Simulation summary

2H-metallic silver, uniaxially strained by +3% along [1-100], zero transverse strain
functional: GGA-PBE
density of states N(E) averaged over approximately E_F ± 0.2 eV: 0.289 states/eV per atom
mean magnitude of the group velocity on the Fermi surface: 12.97 10⁵ m/s

rock-salt ScN (Fm-3m)
functional: GGA-PBE
density of states N(E) averaged over approximately E_F ± 0.2 eV: 0.023 states/eV per atom